Calculated properties

* CsK3Cl4 in Pm-3m, +0.8% biaxial strain in the (001) plane: PBE theoretical band-gap energy 4.54 eV
* K2Zn3P2I2 in Ima2: PET-OMAD-S (machine-learned potential) (remark: doubtful) Voigt–Reuss–Hill shear modulus 6.10 GPa, aggregate Young's modulus Y (VRH) 16.55 GPa, Poisson's ratio (Hill) 0.356, vL (polycrystal) 2.648 km s⁻¹, transverse elastic wave velocity in the polycrystal 1.253 km s⁻¹, ΘD (elastic) 138.2 K
* LaTiTaNbO8 in P2: PBEsol volume 12.4 Å³/atom
* Mg2GeSiO6 in R3: PBE (remark: without LO-TO splitting) maximum zone-center phonon frequency (no LO-TO splitting) 712 cm-1
* Ga3AlN2P2 in P3m1, +2% biaxial strain in the (11-20) plane: PBEsol volume 15.8 Å³/atom
* SrBaPb2S6 in I-42m, at 3 GPa: PBEsol cell parameter a 6.774 Å, cell parameter along the c axis 11.40 Å, crystallographic density Dx 5.280 g/cm³, nearest-neighbor distance averaged over all atoms 2.566 Å, distance from barium to the closest atom in its first coordination shell 3.119 Å, maximum first-shell Ba–neighbour separation r_max 3.387 Å
* InLiO in P4/mmm, at 5 GPa: PBEsol electronic density of states near the Fermi level (within about 0.2 eV) 0.139 states/eV per atom
* NaBiS2 in I41/amd, +2% biaxial strain in the (001) plane: rVV10 hole effective mass (harmonic mean over directions) 0.180 m_0